[TASK] near-interfacial V_O defect with one Se atom added, a-SiO2 on a-InGaZnO4, model #2, 0.5 Å into the amorphous InGaZnO4 from interface 1 (remark: one site in one model; a metastable level in HSE06; the glass itself may hold the carrier; includes a wider rearrangement of the stack; the same calculation in HSE06 missed its lab check): thermodynamic charge-state transition energy (+2/+1) measured from the valence band top of amorphous InGaZnO4 = 0.87 eV, thermodynamic charge-state transition energy (+1/0) measured from the valence band top of amorphous InGaZnO4 = 0.28 eV